DFT results

YGa3Al2 (P-3m1) by r²SCAN -> density of states within about 0.4 eV of the Fermi level 0.219 states/eV per atom
Y2Pd3CuGa4 (P-4m2), neutral Pd vacancy (4-fold site), 30-atom simulation cell by r²SCAN -> density of states within about 0.4 eV of the Fermi level 0.485 states/eV per atom
tetragonal iron disilicide, Ru substitutional on Si, site fraction 1/16 by HSE06 -> density of states within about 0.4 eV of the Fermi level 0.181 states/eV per atom
HfTa4Nb2C7 (P-1) by HISS -> density of states within about 0.4 eV of the Fermi level 0.232 states/eV per atom
Pd7Au6Sn3 (P4/mmm), neutral Sn on the Au site (site 3 of 3), 32-atom simulation cell by HSE06 -> density of states within about 0.4 eV of the Fermi level 0.271 states/eV per atom
ScPd6Sb (P4/mmm) by r2SCAN+SOC -> density of states within about 0.4 eV of the Fermi level 0.397 states/eV per atom
ZrMo2VS8 (Pmm2), Te substitutional on S (next to 2 Mo and 1 V), site fraction 1/16 by r2SCAN+rVV10+SOC -> density of states within about 0.4 eV of the Fermi level 0.508 states/eV per atom
Sc6ZnAl5 (Cmmm) by PBEsol -> density of states within about 0.4 eV of the Fermi level 0.508 states/eV per atom
La2Pt3NiSi4 (C222), As substituting for Si (site 2 of 3), 1 in 12 by PBEsol -> density of states within about 0.4 eV of the Fermi level 0.543 states/eV per atom
pentatantalum trisilicide (Ta5Si3) (Fmmm) by MS0 -> density of states within about 0.4 eV of the Fermi level 0.358 states/eV per atom
Mg3Pd12Al (P4/mmm), neutral Pd vacancy (site 4 of 5), 32-atom simulation cell by r²SCAN -> density of states within about 0.4 eV of the Fermi level 0.743 states/eV per atom
Nb2PtNi (P4/mmm), Zn substitutional on Ni, site fraction 1/8 by HSE06 -> density of states within about 0.4 eV of the Fermi level 0.494 states/eV per atom
Rh2Pt9Au (P4/mmm), Ag substitutional on Rh, site fraction 1/4 by vdW-DF2 -> density of states within about 0.4 eV of the Fermi level 1.606 states/eV per atom
Ti4GeN3 (P6_3/mmc), In substitutional on Ge, 25% In doping by optB86b-vdW -> density of states within about 0.4 eV of the Fermi level 0.440 states/eV per atom
SrCuSi3 (I4mm), neutral Sr vacancy, 25-atom simulation cell by PBEsol -> density of states within about 0.4 eV of the Fermi level 0.286 states/eV per atom
WSO2 (Cmmm) by vdW-DF2 -> density of states within about 0.4 eV of the Fermi level 0.287 states/eV per atom